First-principles data

The (010) surface plane of CuC2N3 (copper(I) dicyanamide) in Cmcm (terminated by N over 2 C) was studied in r2SCAN+rVV10, where its outward relaxation of surface N atoms relative to the slab center equals 0.02 Å. A vacant oxygen site (Va_O) in CdSO4·H2O in P2_1/c (4e position (0.28, 0.1, 0.23), grown under conditions most conducive to this defect) was studied in r2SCAN with HSE06 band edges (remark: further charges may be stable), where its defect formation energy at the valence band maximum (q = +2) equals -2.87 eV and its defect formation energy at the valence band maximum (q = 0) equals 2.09 eV. Within DFT-r2SCAN, Mg2ScNbO6(11-20) surface in R3 (terminated by O over 2 O, from the bulk band edges) is found to have an electron affinity of 3.07 eV. Within r2SCAN+rVV10 with HSE06 band edges, a native arsenic interstitial (As_i) in InAl2As3 in Cc (remark: further charges may be stable) is found to have an acceptor level (0/−1) above Ev of 0.86 eV and an acceptor level (0/−1) below Ec of 1.18 eV. Within r2SCAN+rVV10, BiGaAl2Se6 in C2/c is found to have a depth of the monolayer conduction band minimum below the vacuum level of 3.56 eV, a monolayer thickness excluding van der Waals radii of 3.24 Å, an interlayer d-spacing of the bulk of 6.27 Å and a minimum interatomic separation between neighbouring layers of 3.71 Å. A native gallium interstitial (Ga_i) in ZB gallium arsenide was studied in r2SCAN with HSE06 band edges, where its donor level (+1/0) below Ec equals 0.01 eV. Within DFT-r2SCAN, the (110) surface plane of LiAsO3 (lithium metaarsenate) in C2/c (terminated by O over Li) is found to have an energy of occupied surface states above the valence band maximum of 0.41 eV and a direction-averaged surface stress (tensile positive) of 0.3 N/m. Within r2SCAN with HSE06 band edges, substitutional magnesium on the yttrium site (Mg_Y) in beta-yttrium fluoride (remark: further charges may be stable) is found to have an acceptor level (0/−1) above Ev of 2.59 eV and an acceptor level (0/−1) below Ec of 7.67 eV. A lanthanum-on-vanadium antisite (La_V) in LaV2O6(IO3) in Pbcm (4c site (0.47, 0.25, 0)) was studied in DFT-HSE06, where its double donor level (+2/+1) above Ev equals 1.09 eV and its double donor level (+2/+1) below Ec equals 2.87 eV. Within DFT-HSE06, interstitial Sn in LiNbO3-type ZnSnO3 in R3c (remark: further charges may be stable) is found to have a donor level (+1/0) above Ev of 3.13 eV and a donor level (+1/0) below Ec of 0.01 eV. Within r2SCAN+rVV10, C8H12Cu2O8P2(011) surface in P2_1/c (terminated by half a layer of H over 3 H) is found to have an outward relaxation of surface H atoms relative to the slab center of 0.02 Å. Substitutional holmium on the zinc site (Ho_Zn) in brannerite-type zinc metavanadate was studied in r2SCAN with HSE06 band edges (remark: further charges may be stable), where its zero-phonon line for hole capture in charge state 0 equals 2.77 eV, its relaxation energy E_rel (hole capture, initial charge 0) equals 0.52 eV, its average vibrational quantum for hole capture by a center of charge 0 equals 85 meV, its classical energy barrier for hole capture by multiphonon emission at charge 0 equals 2.46 eV, its photoluminescence peak energy for radiative recombination of a valence-band hole with the defect in charge state 0 equals 2.26 eV and its luminescence band width at 300 K for capture of a hole by the defect with charge 0 equals 0.51 eV.